Simulation summary

With LAK on r2SCAN geometries, we obtain for an In atom (bonded to 5 O; 3.88 Å from the defect) at an O vacancy holding two H (charge +2; as one H on metal and a hydroxyl; the missing O was bonded to 4 In; nearest metals In at 1.9 Å, In at 2.0 Å, In at 2.4 Å, In at 2.6 Å and In at 3.3 Å) in amorphous In-Zn oxide (In:Zn = 2:1) (remark: such values missed their lab check, which had only other elements; a learned potential made the glass; includes a lasting rearrangement of the glass) a quadrupole coupling constant C_Q of ¹¹⁵In of 315 MHz.
Calculations on an In atom (bonded to 5 O and 1 H; to 6 O without the defect; 2.30 Å from the defect) at an O vacancy holding two H (charge +2; as one H on metal and a hydroxyl; the missing O was bonded to 2 In and 2 Ga; nearest metals Ga at 1.9 Å, In at 2.2 Å, In at 2.3 Å, Ga at 3.3 Å and Ga at 3.5 Å) in amorphous InGaO_x (In/Ga = 2/1) with HSE06 on r2SCAN geometries (remark: such values missed their lab check, which had only other elements; a learned potential made the glass) yield a quadrupole coupling constant C_Q of ¹¹⁵In of 383 MHz.
Calculations on an In atom (bonded to 6 O; 3.75 Å from the defect) at an O vacancy holding one H (charge +1; as H on metal; the missing O was bonded to 4 In; nearest metals In at 2.0 Å, In at 2.2 Å, In at 2.4 Å, In at 2.6 Å and In at 3.3 Å) in amorphous InGaO_x (In/Ga = 3/1) with LAK on r2SCAN geometries (remark: such values missed their lab check, which had only other elements; a learned potential made the glass) yield a quadrupole coupling constant C_Q of ¹¹⁵In of 178 MHz.
With r2SCAN, we obtain for an In atom (bonded to 5 O; 3.78 Å from the defect) at an O vacancy (charge +2; the missing O was bonded to 2 In and 1 Ga; nearest metals Ga at 2.1 Å, In at 2.2 Å, In at 2.3 Å, In at 3.1 Å and Zn at 3.4 Å) in a-InGaZnO (In:Ga:Zn = 3:1:1) (remark: such values missed their lab check, which had only other elements; a learned potential made the glass) a quadrupole coupling constant C_Q of ¹¹⁵In of -296 MHz and an electric field gradient asymmetry parameter of 0.38.
With LAK on r2SCAN geometries, we obtain for an In atom (with a share of the trapped electrons; neighbours O at 2.10, 2.17, 2.21 and 2.33 Å; nearest metal In at 2.90 Å; 1.83 Å from the defect) at an O vacancy with one H 2.5 Å away (charge -1; as H on metal; the missing O was bonded to 3 In and 1 Zn; the metals nearest to the vacant site are In at 1.6 Å, In at 1.8 Å, Zn at 2.7 Å, In at 2.7 Å and In at 3.3 Å) in amorphous In-Ga-Zn oxide (In:Ga:Zn = 5:1:3) (remark: such values missed their lab check, which had only other elements; a learned potential made the glass; metals trap two of the electrons, and in HSE06 such forms are almost never as stable as charge +1; the sign means little, as η is near 1) a quadrupole coupling constant C_Q of ¹¹⁵In of -165 MHz and an electric field gradient asymmetry parameter of 0.89.
With HSE06 on r2SCAN geometries, we obtain for an In atom (bonded to 6 O; to 5 O without the defect; 2.93 Å from the defect) at interstitial H (charge -1; as a hydroxyl; nearest metals In at 2.4 Å, In at 2.5 Å, In at 2.7 Å, In at 2.9 Å and In at 2.9 Å) in In2O3 with an amorphous structure (remark: such values missed their lab check, which had only other elements; a learned potential made the glass; it may ionize in a larger cell; metals trap two of the electrons, and in HSE06 such forms are almost never as stable as charge +1; includes a lasting rearrangement of the glass) a quadrupole coupling constant C_Q of ¹¹⁵In of 163 MHz.
With LAK on r2SCAN geometries, we obtain for an In atom (bonded to 6 O at 2.15 to 2.36 Å) in a-InGaZnO (In:Ga:Zn = 3:2:1) (defect-free, melt-quenched sample 8) (remark: such values missed their lab check, which had only other elements; a learned potential made the glass) a quadrupole coupling constant C_Q of ¹¹⁵In of -239 MHz.
With HSE06 on r2SCAN geometries, we obtain for an In atom (with a share of the trapped electrons; neighbours O at 2.13, 2.19 and 2.36 Å; nearest metal Zn at 2.66 Å; 3.1 Å from the defect) at interstitial H (charge -1; as a hydroxyl; nearest metals Zn at 2.3 Å, Zn at 2.6 Å, In at 2.7 Å, In at 2.7 Å and In at 3.0 Å) in amorphous In-Zn oxide (In:Zn = 5:1) (remark: such values missed their lab check, which had only other elements; a learned potential made the glass; it may ionize in a larger cell; metals trap two of the electrons, and in HSE06 such forms are almost never as stable as charge +1; includes a lasting rearrangement of the glass) a quadrupole coupling constant C_Q of ¹¹⁵In of -379 MHz and an electric field gradient asymmetry parameter of 0.73.
With LAK on r2SCAN geometries, we obtain for an In atom (bonded to 6 O; 2.33 Å from the defect) at an O vacancy with one H 5.5 Å away (charge +1; as H on metal; the missing O was bonded to 1 In and 2 Ga; the metals nearest to the vacant site are Ga at 1.8 Å, Ga at 2.1 Å, In at 2.3 Å, Ga at 2.8 Å and Ga at 3.3 Å) in amorphous In-Ga-Zn oxide (In:Ga:Zn = 2:3:1) (remark: such values missed their lab check, which had only other elements; a learned potential made the glass; the sign means little, as η is near 1) a quadrupole coupling constant C_Q of ¹¹⁵In of -253 MHz.
Calculations on an In atom (bonded to 5 O and 1 H; to 6 O without the defect; 2.08 Å from the defect) at an O vacancy with one H 3.3 Å away (charge -1; as H on metal; the missing O was bonded to 3 In and 1 Zn; the metals nearest to the vacant site are In at 1.7 Å, In at 2.1 Å, In at 2.5 Å, In at 2.7 Å and Zn at 3.7 Å) in a-InGaZnO (In:Ga:Zn = 3:1:2) with HSE06 on r2SCAN geometries (remark: such values missed their lab check, which had only other elements; a learned potential made the glass; it may ionize in a larger cell; metals trap two of the electrons, and in HSE06 such forms are almost never as stable as charge +1) yield a quadrupole coupling constant C_Q of ¹¹⁵In of -183 MHz.
With r2SCAN, we obtain for an In atom (bonded to 6 O; 3.40 Å from the defect) at interstitial H (charge -1; as H on metal; nearest metals Ga at 1.6 Å, In at 2.0 Å, In at 3.1 Å, In at 3.3 Å and In at 3.4 Å) in a-InGaZnO (In:Ga:Zn = 4:1:1) (remark: such values missed their lab check, which had only other elements; a learned potential made the glass; usually not the lowest form at this charge; includes a lasting rearrangement of the glass) a quadrupole coupling constant C_Q of ¹¹⁵In of -338 MHz and an electric field gradient asymmetry parameter of 0.47.
Calculations on an In atom (bonded to 4 O; to 5 O without the defect; 2.61 Å from the defect) at interstitial H (charge +1; as a hydroxyl; nearest metals In at 2.6 Å, In at 2.7 Å, Ga at 2.7 Å, In at 2.8 Å and In at 3.0 Å) in a-InGaZnO (In:Ga:Zn = 2:1:2) with LAK on r2SCAN geometries (remark: such values missed their lab check, which had only other elements; a learned potential made the glass; the sign means little, as η is near 1) yield a quadrupole coupling constant C_Q of ¹¹⁵In of -179 MHz.
With LAK on r2SCAN geometries, we obtain for an In atom (with a share of the trapped electrons; neighbours O at 2.11, 2.20, 2.24 and 2.33 Å; nearest metal In at 2.66 Å; 3.5 Å from the defect) at interstitial H (charge -1; as a hydroxyl; nearest metals Ga at 2.3 Å, Ga at 2.6 Å, In at 2.6 Å, Ga at 2.6 Å and In at 2.7 Å) in amorphous InGaO_x (In/Ga = 1/1) (remark: such values missed their lab check, which had only other elements; a learned potential made the glass; metals trap two of the electrons, and in HSE06 such forms are almost never as stable as charge +1; includes a lasting rearrangement of the glass) a quadrupole coupling constant C_Q of ¹¹⁵In of -285 MHz and an electric field gradient asymmetry parameter of 0.61.
Calculations on an In atom (bonded to 5 O; 2.11 Å from the defect) at an O vacancy holding one H (charge -1; as H on metal; the missing O was bonded to 1 In and 2 Zn; nearest metals Zn at 1.7 Å, Zn at 1.9 Å, In at 2.1 Å, Zn at 3.3 Å and Zn at 3.5 Å) in amorphous InZnO_x (In/Zn = 1/1) with r2SCAN (remark: such values missed their lab check, which had only other elements; a learned potential made the glass; it may ionize in a larger cell; metals trap two of the electrons, and in HSE06 such forms are almost never as stable as charge +1; the sign means little, as η is near 1) yield a quadrupole coupling constant C_Q of ¹¹⁵In of 249 MHz and an electric field gradient asymmetry parameter of 0.90.
With r2SCAN, we obtain for an In atom (with a share of the trapped electrons; neighbours O at 2.20, 2.29, 2.30, 2.37 and 2.38 Å; nearest metal Ga at 2.80 Å; 2.0 Å from the defect) at an O vacancy with one H 3.3 Å away (charge -1; as H on metal; the missing O was bonded to 2 Ga and 1 Zn; the metals nearest to the vacant site are Ga at 1.6 Å, In at 2.0 Å, Ga at 2.2 Å, Zn at 3.3 Å and In at 3.7 Å) in a-InGaZnO (In:Ga:Zn = 10:1:1) (remark: such values missed their lab check, which had only other elements; a learned potential made the glass; it may ionize in a larger cell; metals trap two of the electrons, and in HSE06 such forms are almost never as stable as charge +1; includes a lasting rearrangement of the glass) a quadrupole coupling constant C_Q of ¹¹⁵In of -142 MHz and an electric field gradient asymmetry parameter of 0.69.
With LAK on r2SCAN geometries, we obtain for an In atom (with a share of the trapped electrons; neighbours O at 2.05, 2.14, 2.34 and 2.41 Å; nearest metal Ga at 2.78 Å; 1.84 Å from the defect) at an O vacancy (charge 0; the missing O was bonded to 3 In and 1 Ga; nearest metals Ga at 1.6 Å, In at 1.8 Å, In at 2.6 Å, In at 2.7 Å and Ga at 3.2 Å) in a-InGaZnO (In:Ga:Zn = 1:4:1) (remark: such values missed their lab check, which had only other elements; a learned potential made the glass; the sign means little, as η is near 1) a quadrupole coupling constant C_Q of ¹¹⁵In of 166 MHz and an electric field gradient asymmetry parameter of 0.90.
Calculations on an In atom (bonded to 6 O; 2.64 Å from the defect) at interstitial H (charge -1; as a hydroxyl; nearest metals In at 2.6 Å, In at 2.6 Å, In at 2.6 Å, Ga at 2.7 Å and Zn at 2.9 Å) in a-InGaZnO (In:Ga:Zn = 5:1:6) with HSE06 on r2SCAN geometries (remark: such values missed their lab check, which had only other elements; a learned potential made the glass; it may ionize in a larger cell; metals trap two of the electrons, and in HSE06 such forms are almost never as stable as charge +1; includes a lasting rearrangement of the glass) yield a quadrupole coupling constant C_Q of ¹¹⁵In of -341 MHz.
With LAK on r2SCAN geometries, we obtain for an In atom (bonded to 5 O; 3.45 Å from the defect) at an O vacancy with one H 2.9 Å away (charge -1; as H on metal; the missing O was bonded to 2 In, 1 Ga and 1 Zn; the metals nearest to the vacant site are Ga at 1.6 Å, In at 1.9 Å, Zn at 2.3 Å, In at 2.3 Å and Zn at 3.0 Å) in a-InGaZnO (In:Ga:Zn = 2:1:1) (remark: such values missed their lab check, which had only other elements; a learned potential made the glass; it may ionize in a larger cell; metals trap two of the electrons, and in HSE06 such forms are almost never as stable as charge +1) a quadrupole coupling constant C_Q of ¹¹⁵In of 247 MHz.
Calculations on an In atom (bonded to 6 O at 2.11 to 2.44 Å) in amorphous In-Zn oxide (In:Zn = 1:5) (defect-free, quenched sample 5) with r2SCAN with semicore states (remark: such values missed their lab check, which had only other elements; a learned potential made the glass) yield a quadrupole coupling constant C_Q of ¹¹⁵In of 128 MHz.
With LAK on r2SCAN geometries, we obtain for an In atom (bonded to 5 O; 3.13 Å from the defect) at an O vacancy with two H 4.3 Å away (charge 0; as two H on metals; the missing O was bonded to 4 In; the metals nearest to the vacant site are In at 2.2 Å, In at 2.7 Å, In at 2.7 Å, In at 2.9 Å and Zn at 3.0 Å) in amorphous InZnO_x (In/Zn = 1/2) (remark: such values missed their lab check, which had only other elements; a learned potential made the glass; includes a lasting rearrangement of the glass) a quadrupole coupling constant C_Q of ¹¹⁵In of -310 MHz.